Calculated properties

| Crystal | Symmetry | Theory | Result |
|---|---|---|---|
| lithium lanthanum palladium germanide LiLaPdGe<sub>2</sub> | I-4m2 | r²SCAN | ε<sub>2</sub> at 3 eV excluding the intraband (Drude) term 11; ε<sub>2</sub> at 5 eV excluding the intraband (Drude) term 7.8 |
| Pr2MgNi2 | P4/mbm | r²SCAN | ε<sub>2</sub> at 0.5 eV excluding the intraband (Drude) term 85; ε<sub>2</sub> at 0.75 eV excluding the intraband (Drude) term 60; ε<sub>2</sub> at 1 eV excluding the intraband (Drude) term 42; ε<sub>2</sub> at 1.25 eV excluding the intraband (Drude) term 35; ε<sub>2</sub> at 1.5 eV excluding the intraband (Drude) term 30; ε<sub>2</sub> at 2 eV excluding the intraband (Drude) term 22 |
| half-Heusler MnNiSb | F-43m | r²SCAN | ε<sub>2</sub> at 3 eV excluding the intraband (Drude) term 14; ε<sub>2</sub> at 5 eV excluding the intraband (Drude) term 10 |
| Nb3Rh2Pt | P4/mmm | r²SCAN | ε<sub>2</sub> at 3 eV excluding the intraband (Drude) term 19; ε<sub>2</sub> at 5 eV excluding the intraband (Drude) term 13 |